Calculations on the K$_2$AgTaS$_4$(010) surface in Fddd (6.8 Å slab) with PET-OMat-S (machine-learned potential) yield a surface energy of 0.14 J/m².
Calculations on TaW$_6$ in Fmmm with DFT-PBE yield a computed band gap of 0.00 eV.
Calculations on MnCuInAl in P4mm with DFT-PBE yield a formation energy of -0.02 eV per atom.
Calculations on a sheet of 2H-SnS2 in P-3m1 (5 layers) with HSE06@PBE yield an ionization energy of 7.15 eV. In experiments on SnS2 (P-3m1), the ionisation energy is 6.44 eV (single crystal, 300 K, slight surface contamination, possible band bending, XPS).
Calculations on tetragonal rutile tin dioxide with revTPSS (remark: doubtful: it includes the strain energy of another functional's geometry) yield a formation energy of -1.81 eV per atom. Experimentally, SnO2 (P42/mnm) has a formation enthalpy of -138.8 kcal/mol (rutile).
Calculations on CsRbPtI$_6$ in F$\bar{4}$3m with DFT-r2SCAN yield a bulk modulus of 11 GPa.
With DFT (LDA), we obtain for RhCuAg$_2$ in Cmmm (remark: doubtful: it includes the strain energy of another functional's geometry) an energy of mixing from RhCu3 and RhAg3 in the Cmmm structure of 74.66 meV/atom.
With r2SCAN+D3(BJ), we obtain for Sn$_3$ZnO$_4$ in Pmm2 a lattice constant a of 3.790 Å, a lattice constant b of 7.615 Å, a lattice constant c of 4.714 Å, a density of 5.926 g/cm³, a mean distance to the nearest neighbour of 2.101 Å and a mean spacing of the layers of 4.714 Å.